Simulation summary

According to r2SCAN ΔSCF, a Ga atom (neighbours O at 1.87, 1.89, 1.92 and 2.00 Å; H at 1.68 Å; nearest metal Ga at 2.94 Å; 1.68 Å from the defect) at an O vacancy holding two H (charge +2; as one H on metal and a hydroxyl; the missing O was bonded to 1 In and 2 Ga; nearest metals Ga at 2.0 Å, In at 2.0 Å, Ga at 2.5 Å, Zn at 3.5 Å and Ga at 3.5 Å) in amorphous indium gallium zinc oxide with an atomic ratio of In:Ga:Zn = 2:3:1 (remark: not checked against measurements; a learned potential made the glass; without the cell's charged background, about 0.2 eV higher per unit of positive charge) has a core-electron binding energy shift ΔCEBE of Ga 2p from the Ga mean in the defect-free film of -0.15 eV.
At the HSE06 ΔSCF on r2SCAN geometries level, a Ga atom (neighbours O at 1.87, 1.90, 1.93, 1.95 and 2.11 Å; nearest metal Zn at 3.03 Å) in amorphous indium gallium zinc oxide with an atomic ratio of In:Ga:Zn = 3:1:2 (defect-free, quenched sample 1) (remark: not checked against measurements; a learned potential made the glass) shows a core-electron binding energy shift ΔCEBE of Ga 2p from the Ga mean in the defect-free film of -0.23 eV.
At the LAK ΔSCF on r2SCAN geometries level, a Ga atom (with a share of the trapped electrons; neighbours O at 1.90, 1.93, 2.05 and 2.19 Å; nearest metal Ga at 2.36 Å; 1.92 Å from the defect) at an O vacancy holding one H (charge -1; as H on metal; the missing O was bonded to 3 Ga; nearest metals Ga at 1.7 Å, Ga at 1.9 Å, Ga at 2.2 Å, Ga at 2.7 Å and Ga at 3.2 Å) in amorphous Ga2O3 (remark: not checked against measurements; a learned potential made the glass; metals trap two of the electrons, and in HSE06 such forms are almost never as stable as charge +1; without the cell's charged background, about 0.2 eV higher per unit of positive charge) shows a core-electron binding energy shift ΔCEBE of Ga 2p from the Ga mean in the defect-free film of -0.75 eV.
At the r2SCAN ΔSCF level, a Ga atom (neighbours O at 1.81, 1.83, 1.86 and 1.88 Å; nearest metal In at 2.91 Å) in amorphous InGaZnO4 quenched at 3 K/ps (defect-free, quenched sample 2) (remark: not checked against measurements; a learned potential made the glass) shows a core-electron binding energy shift ΔCEBE of Ga 2p from the Ga mean in the defect-free film of -0.23 eV.